At the DFT-LDA level, a (100) film of LiAl3 (about 10 Å thick, with Pb for the outermost Al) shows a calculated band gap of 0.0 eV.

According to HSE06@PBE, ordered Ge0.5Sn0.5S0.5Se0.5 [R3m] has a calculated band gap of 0.5 eV.

According to HSE06@PBE, a sheet of Hf1 S1 Se1 [P3m1] (2-layer slab) has a calculated band gap of 1.4 eV.

At the r2SCAN meta-GGA level, orthorhombic tridymite (SiO2) [C222_1] shows a calculated band gap of 6.2 eV. In the lab, SiO2 (amorphous, fused silica) shows a band gap of 9.0 eV (298 K).

According to HSE06@PBE, ordered Cs0.5Rb0.5GeCl3 [Pm] has a calculated band gap of 4.6 eV.

According to HSE06@PBE, ordered Mg0.5Zn0.5Se (11-20) [P3m1] (4.1 Å thick layer) has a calculated band gap of 3.8 eV.

According to r2SCAN+rVV10, Pt1 Se3 Te1 Ti1 [Pm] has a calculated band gap of 0.0 eV.

According to r2SCAN+D4, a sheet of InGaSe2 [P-3m1] (2 layers) has a calculated band gap of 1.5 eV.

According to r2SCAN meta-GGA, ordered In0.2Ga0.8P [Cm] has a calculated band gap of 1.8 eV.

According to GGA-PBE, a (100) slab of Na5SrCaP3 (sodium strontium calcium phosphide) [I-4m2] (9.9 Å thick layer) (remark: doubtful: the gap is so narrow that the bands may be crossed or inverted) has a calculated band gap of 0.1 eV.

According to PBE0@PBE, Rh2O3(II)-type In2O3 (010) (5.5 Å thick layer) has a calculated band gap of 2.7 eV. When bulk In2O3 (Ia-3) is measured, the band gap is 2.6 eV.

According to GGA-PBE, a (010) slab of InScAl2O6 (indium scandium aluminum oxide) [P2_1/c] (5.1 Å thick layer) has a calculated band gap of 2.2 eV.

According to HSEsol, ordered In0.5Ga0.5As0.5Sb0.5 [R3m] has a calculated band gap of 0.4 eV.

At the HSE06@PBE level, ordered In0.5Al0.5Sb (11-20) [R3m] (4.5 Å thick layer) shows a calculated band gap of 1.8 eV.

According to PBE0@PBE, La1 Nb1 O3 Pb2 S3 [Pmm2] has a calculated band gap of 3.3 eV.

At the r2SCAN+D3(BJ) level, a sheet of Cu2TeS2Se2 [Fmm2] (1 layer) shows a calculated band gap of 0.3 eV.